DFT results

crystal & symmetry & method & real part of the dielectric constant at a wavelength of 633 nm & imaginary part of the dielectric function at 633 nm \\
\hline
Sc4Rh2PtAu & R-3m & r²SCAN & -6.2 & 7.9 \\
Ca3Ga3Si & C2/m & r²SCAN & 1.7 & 16 \\
monoclinic ordered Li$_3$Mg$_{1.5}$Zn$_{0.5}$ & P2$_1$/m & r²SCAN & -12 & 13 \\
tetragonal CaLaB$_{12}$ & P4/mmm & r²SCAN & 6.0 & 0.68 \\
monoclinic MgPd$_2$ & C2/m & r²SCAN & -7.9 & 22 \\
orthorhombic Ba$_3$In$_3$Sn$_8$ & Immm & r²SCAN & -9.3 & 21 \\
orthorhombic Ir$_2$Zn$_2$B & Cmcm & r²SCAN & 5.6 & 16 \\
monoclinic La$_6$SnSe$_5$ & C2/m & r²SCAN+rVV10 & 1.8 & 7.0 \\
hexagonal Ag$_6$Zn$_6$In & P6/mmm & r²SCAN & -25 & 21 \\
tetragonal Ca$_3$MgZn$_4$ & P4/mmm & r²SCAN & -9.0 & 10 \\
Hf2TaAl & P4/mmm & r²SCAN & 0.55 & 22 \\
Ti2WPd & P4/mmm & r²SCAN & -3.6 & 32 \\